At the HSE06 ΔSCF on r2SCAN geometries level, a Zn atom (neighbours O at 1.84, 1.85 and 1.98 Å; nearest metal In at 3.07 Å; 3.83 Å from the defect) at an O vacancy (charge +2; the missing O was bonded to 1 In and 2 Ga; nearest metals Ga at 2.1 Å, In at 2.1 Å, Ga at 2.6 Å, Ga at 3.0 Å and In at 3.5 Å) in amorphous multicomponent oxide with In, Ga and Zn cations in a mole ratio of 1:4:1 (remark: not checked against measurements; a learned potential made the glass; without the cell's charged background, about 0.2 eV higher per unit of positive charge) shows a core-level Zn 2p binding-energy shift (relative to its element's mean in the defect-free film) of 0.74 eV.